DFT results

Crystal; Space group; Theory; Result
MoCoP2; P63/mmc; r2SCAN meta-GGA; bulk modulus B0 220 GPa
YMg2Au2Zn2; R-3m; r2SCAN meta-GGA; "unscreened Drude plasma energy 5.51 eV; lowest principal unscreened plasma frequency 4.34 eV; lowest plasmon energy 11.52 eV; Q_LSP (−ε′/ε″) at 633 nm 1.4; solar absorptance at zero transmittance 30 %; visible light transmission (VLT) through a 10 nm film 49 %"
magnesium germanium phosphide; P-4m2, No. 115; r2SCAN meta-GGA; "ab-plane hole mass 0.47 mₑ; hole eff. mass (c direction) 1.5 mₑ"
SnBa3P4; Pnma, No. 62; r2SCAN+rVV10; "average net Bader charge per Ba atom 1.33 e; average net Bader charge per Sn atom 0.79 e; average net Bader charge per P atom -1.20 e"
WSc2O6; P42/mnm, No. 136; GW (G0W0 from r2SCAN); calculated bandgap 4.20 eV
SnGaInAg; Pmm2, No. 25; r2SCAN meta-GGA; "Ag 4d projected DOS at the Fermi level (states/eV per Ag atom) 0.056; In 5s projected DOS at the Fermi level (states/eV per In atom) 0.095; In 5p projected DOS at the Fermi level (states/eV per In atom) 0.30; Ga 4s projected DOS at the Fermi level (states/eV per Ga atom) 0.11; Ga 4p projected DOS at the Fermi level (states/eV per Ga atom) 0.30; Sn 5s projected DOS at the Fermi level (states/eV per Sn atom) 0.070"
TiInAgS3; Cmcm, No. 63; r2SCAN meta-GGA; "bulk modulus divided by modulus of rigidity 2.22; longitudinal wave speed cL 4.43 km/s; transverse wave speed cT 2.35 km/s; Debye velocity 2.63 km/s; Debye temperature 281 K; amorphous limit of the lattice thermal conductivity 0.66 W m-1 K-1"
Ba2MnUTe5; Cmc21; r2SCAN+rVV10; atomic volume 35.7 A^3/atom
UIn3Sc2Te6; C2/m, No. 12; r2SCAN+rVV10; DOS at EF 0.037 per eV per atom
iron(II) tantalate; P42/mnm, No. 136; r2SCAN+U; "Fe-site Vzz 17.4 ×10²¹ V/m²; ηQ(Fe) 0.29; Ta-site Vzz 7.27 ×10²¹ V/m²; ηQ(Ta) 0.05; magnitude of the Ta quadrupole coupling constant 557 MHz; highest Ta NQR frequency 119 MHz"
W2AmLiO8; P2/c, No. 13; r2SCAN meta-GGA; "shortest W–O distance 1.77 Å; shortest Li–O distance 2.00 Å; shortest Am–O distance 2.27 Å"
CaGeBr4; C2, No. 5; r2SCAN+rVV10 shifted to the HSE06 gap; "long-wavelength refractive index 2.06; high-frequency relative permittivity 4.26; n(589 nm) 2.15; optical birefringence (λ → ∞) 0.070; Δn at 589 nm 0.082; V-number 17"
Au3PdLa2Ge4; P-4m2, No. 115; r2SCAN meta-GGA; "imaginary part of the interband dielectric function at 0.5 eV 68; imaginary part of the interband dielectric function at 0.75 eV 38; imaginary part of the interband dielectric function at 1 eV 26; imaginary part of the interband dielectric function at 1.25 eV 18; imaginary part of the interband dielectric function at 1.5 eV 18; imaginary part of the interband dielectric function at 2 eV 19"
La2Pd3AuP4; P-4m2; r2SCAN meta-GGA; "ωp 3.38 eV; rms electron group velocity at EF 5.23 ×10⁵ m/s; product of electrical resistivity ρ and carrier mean free path λ 23.7 ×10⁻¹⁶ Ω m²; lowest plasma frequency ωp 2.55 eV; maximum Drude plasma frequency 3.73 eV; resistivity–mean free path product along the best axis 19.5 ×10⁻¹⁶ Ω m²"
Pd8V2Nb; C2/m, No. 12; r2SCAN meta-GGA; "number of electrons in occupied 4d states per Nb atom 4.0; DOS-weighted average of E − EF over occupied Nb 4d states -3.05 eV; number of electrons in occupied 3d states per V atom 3.7; DOS-weighted average of E − EF over occupied V 3d states -1.78 eV; number of electrons in occupied 4d states per Pd atom 9.2; DOS-weighted average of E − EF over occupied Pd 4d states -3.30 eV"
NiPtF6; R-3; r2SCAN+U; "ab-plane hole mass 4.9 mₑ; hole eff. mass (c direction) 3.3 mₑ"
Bi2Ni; C2/m, No. 12; r2SCAN meta-GGA; "elastic stiffness constant C11 64.2 GPa; elastic stiffness constant C12 23.1 GPa; elastic stiffness constant C13 24.2 GPa; elastic stiffness constant C22 101 GPa; elastic stiffness constant C23 39.0 GPa; elastic stiffness constant C33 72.5 GPa"
Al5Sr2Ba; P63/mmc, No. 194; r2SCAN meta-GGA; "unscreened Drude plasma energy 2.92 eV; lowest principal unscreened plasma frequency 2.53 eV; lowest plasmon energy 11.13 eV; Q_LSP (−ε′/ε″) at 633 nm 0.10; solar absorptance at zero transmittance 44 %; visible light transmission (VLT) through a 10 nm film 25 %"
Al2Sr3As4; Pnnm, No. 58; r2SCAN+rVV10; "linear pressure coefficient of Eg -12.2 meV/GPa; calculated band gap volume deformation potential 0.54 eV; calculated derivative of the smallest direct gap with respect to ln V 0.54 eV; B 44.3 GPa"
Cu2K2Cl7; P-1, No. 2; r2SCAN+rVV10; "electron DOS mass mde 4.2 mₑ; conduction-band effective DOS at 300 K 2.2e+20 per cm³; energy separation to the next conduction band of the same spin 0.12 eV; effective mass of holes 2.7 mₑ; hole DOS mass mdh 8.1 mₑ; effective density of states for holes at T = 300 K 5.8e+20 per cm³"
GeRuS; Pmn21, No. 31; r2SCAN meta-GGA; "elastic stiffness constant C11 253 GPa; elastic stiffness constant C12 47.9 GPa; elastic stiffness constant C13 104 GPa; elastic stiffness constant C22 341 GPa; elastic stiffness constant C23 96.0 GPa; elastic stiffness constant C33 297 GPa"
InAg6Ca5; Immm, No. 71; r2SCAN meta-GGA; "spectral extent of optical hyperbolicity 0.00 eV; average interband contribution to Im(ε) in the 800–2500 nm range 42"
Au2Nb2Ta; I4/mmm, No. 139; r2SCAN meta-GGA; "imaginary part of the interband dielectric function at 3 eV 18; imaginary part of the interband dielectric function at 5 eV 13"
SmPtSi; I41md; r2SCAN meta-GGA; "spectral extent of optical hyperbolicity 0.00 eV; average interband contribution to Im(ε) in the 800–2500 nm range 35"